First-principles data

r²SCAN run on 4H-SiC–a-Ba0.7Al0.3O1.15 interface (remark: a learned potential made the glass) finished: insulator density = 4.71 g/cm3, electronic dielectric constant of the gate insulator = 3.22